First-principles data

According to HSE06 ΔSCF on r2SCAN+rVV10 geometries, an O atom (in O2; bonded to O, and to Si of the surface) of reacted O3 (split into H2NO (with NH2 from the slab, with no bond to the surface) and O2 (on Si)) on low-cristobalite SiO$_{2}$(101) covered with NH$_{2}$ at an areal density of 4.9 nm⁻² (at a coverage of 0.61/nm²) (remark: its lab check passed, but had no case like this; one of several forms of this termination; the surface is metastable, as it has a lower form; other products may be lower) has a binding energy E$_{b}$ of the oxygen 1s level with respect to the vacuum level of the surface without adsorbates (calibrated to one measured line) of 537.13 eV and an O 1s binding energy shift relative to the substrate peak of 0.83 eV.
According to PBEsol ΔSCF on r2SCAN+rVV10 geometries, a surface O atom (bonded to Hf, and to Hf of the adsorbate; 0.7 Å above the adsorbate-free surface's top heavy atom) beside the adsorbed product of the step O-H* + (O)2HfCl2* → (O)3HfCl* + HCl (earlier: HfCl4 binds at O-H and loses Cl as HCl, then the grafted group loses Cl as HCl to another O-H) on hydroxylated (001) surface of monoclinic HfO$_{2}$ with 7.6 bridging OH groups per nm² (at a coverage of 0.95/nm²) (remark: its lab check passed, but had no case like this; the product may have lower forms) has a binding energy E$_{b}$ of the oxygen 1s level with respect to the vacuum level of the surface without adsorbates (calibrated to one measured line) of 534.57 eV and an O 1s binding energy shift relative to the substrate peak of -0.83 eV.